{"formula": "HBr-covered Cu₂O(111) (4.8 HBr/nm², initially bare)", "case": "1.24 nm² cell", "xc": "r²SCAN+rVV10", "remark": "a rebuilt layer, which a real surface needn't reach; from a provisional projection", "⟨ICOHP⟩ of H–O bonds, added H bound to 1 O [eV]": -8.72, "mean ICOBI per H–O bond, added H with 1 O neighbours": 0.70}
{"formula": "rs-AlN with 12.5 cation% Ga and 12.5 cation% Y", "case": "stress-free, one quasi-random Al36Ga6Y6N48 cell", "xc": "GGA-PBEsol", "remark": "not checked against measurements", "unit-cell dimension a [Å]": 4.205}
{"formula": "HfZrO4", "sg": "Pc", "case": "Ga on Hf's site next to La on Hf's site, polar orthorhombic phase, Hf and Zr in alternate (001) planes, charge -2, atom: Ga with 5 O at 1.91 to 2.29 Å, part of the defect", "xc": "r²SCAN ΔSCF", "remark": "such values missed their lab check, which had only other elements", "ΔEB(Ga 2p) relative to Ga_Hf (q = -1) [eV]": -0.07, "initial-state contribution to the Ga 2p core-level shift relative to substitutional Ga on the Hf site in charge state -1 [eV]": -0.05, "final-state contribution to the Ga 2p core-level shift relative to Ga on the Hf site in charge state -1 [eV]": -0.02}
{"formula": "osmium monosilicide", "sg": "Pm3̄m, cubic", "case": "free-standing (110) slab, 0.62 nm thick,, 3 atomic layers", "xc": "RPBE on rescaled r²SCAN geometries", "remark": "not checked against measurements", "formation energy per atom relative to the parent bulk crystal at 0 K [eV atom⁻¹]": 0.430, "excess energy per unit nominal surface area at 0 K [J/m2]": 1.66}